Computed values

Task: estimate the DFT-r2SCAN result for a Ga atom (bonded to 5 O; to 4 O without the defect; 3.53 Å from the defect) at an O vacancy (charge +2; the missing O was bonded to 1 In and 2 Ga; nearest metals In at 2.4 Å, Ga at 2.9 Å, In at 3.3 Å, Ga at 3.4 Å and Ga at 3.5 Å) in a-InGaO (In:Ga = 1:1) (remark: such values missed their lab check; a learned potential made the glass; includes a lasting rearrangement of the glass).
Answer: quadrupole coupling C_Q of ⁷¹Ga -17.9 MHz and field-gradient asymmetry η 0.71

Task: estimate the DFT-r2SCAN result for N on O's site next to Ti on Hf's site in HfSiO4 in I41/amd (in its lowest form at each charge) (remark: not checked against measurements).
Answer: relaxation volume (charge 0) -4.0 Å³

Q: What does rev-vdW-DF2 give for coplanar Se_S–V_S defect pair in 2D 2H-WS2 (free-standing monolayer) (remark: a lower bound, as the guest's own compounds aren't counted; not checked against measurements)?
A: The formation energy when neutral (W-rich, with Se from solid Se) is 0.94 eV and the formation energy when neutral (S-rich, with Se from solid Se) is 3.43 eV.

Q: What does rev-vdW-DF2 give for HCOOH adsorbed on Ru(10-15) precovered with 8.9 O per nm² (1.35 nm² cell) (remark: the search may have missed a lower arrangement of the layer)?
A: The net Bader charge on the adsorbate is 0.08 e, the work function change on adsorption is -0.49 eV and the highest harmonic wavenumber of the adsorbate is 3008 cm-1.

Q: What does HSE06 ΔSCF on r²SCAN+rVV10 geometries give for a C atom (in C5H3F6O2; bonded to 3 F and C; one of 2 alike) of reacted hexafluoroacetylacetone (enol) (turned into C5H3F6O2 (with H from the slab, on Si)) on fully H-covered Si(110) (one terminal H per top Si) (coverage 0.80 per nm²) (remark: not checked against measurements; other products may be lower)?
A: The core-level C 1s binding-energy shift (relative to C bonded to 3 F and C in gaseous Hhfac, a mean over 2 such atoms) is -2.00 eV.

Q: What does LAK on r²SCAN+rVV10 geometries give for 2H-WSe2:Sb (P63/mmc, [Sb] = 6.7×10²⁰ cm⁻³, 2.08% of Se sites) (bulk layered crystal, periodic array of neutral dopants, at the undoped r2SCAN+rVV10 lattice, no spin-orbit coupling) (remark: the same calculation in HSE06 missed its lab check; the sampled k-points may miss some valleys)?
A: The optical effective mass of the holes is 0.915 m_e and the unscreened plasma energy is 1.01 eV.

Q: What does LAK on r²SCAN geometries give for an O atom (bonded to 3 In and 1 Ga at 1.98 to 2.37 Å) in a-InGaO (In:Ga = 3:1) (defect-free, quenched sample 6) (remark: such values missed their lab check; a learned potential made the glass; the sign means little, as η is near 1)?
A: The quadrupole coupling C_Q of ¹⁷O is 2.18 MHz.

Task: estimate the r²SCAN+rVV10 result for a Cl atom (bonded to Al; accepting an H bond from O; one of 2 alike) of intact adsorbed AlCl3 on hydroxylated monoclinic HfO2(001) surface (7.6 bridging OH/nm²) (coverage 0.95 per nm²) (remark: at best metastable, as a reacted form is lower).
Answer: bond length Cl-Al 2.14 Å, hydrogen-bond length from H to its acceptor (accepted from O) 2.25 Å and height above the adsorbate-free surface's top heavy atom 2.4 Å